Computed values

## a-InGaZnO$_{4}$, O atom (neighbours Zn at 1.94 Å (which has 4 O), Zn at 1.95 Å (4 O), In at 2.11 Å (5 O), Zn at 2.33 Å (5 O)), defect-free, melt-quenched sample 1, broadened by 1 eV, energy scale aligned to the experimental peak of ZnO
r²SCAN with a full core hole results
remark: such values missed their lab check; a learned potential made the glass
onset energy of the oxygen K-edge NEXAFS spectrum at the 0.25 Mb level: 531.86 eV
spectral centroid E$_{c}$ of the oxygen K-edge absorption in the range 528 to 548 eV: 538.27 eV
E$_{peak}$ (O K-edge XAS, peak 1 of 2): 535.0 eV
energy position of oxygen K-edge XANES peak 2 of 2: 542.8 eV

## α-cristobalite SiO$_{2}$(101) with 4.9 Q³ silanols/nm², Hf atom (in C6H20HfLaN3O2; bonded to O and 3 N) of the adsorbed product of the step La-O-H* + Hf(NMe2)4 → La-O-Hf(NMe2)3* + HNMe2 (earlier: LaCp3 binds at O-H and loses Cp as CpH, then H2O replaces the grafted group's Cp with OH, releasing CpH (twice)), 0.61 nm⁻² coverage
r²SCAN+rVV10 results
remark: the product may have lower forms
d(Hf–O): 1.88 Å
minimum Hf–N bond length: 2.03 Å
maximum Hf–N bond length: 2.14 Å
height h above the top non-H atom of the adsorbate-free slab: 2.1 Å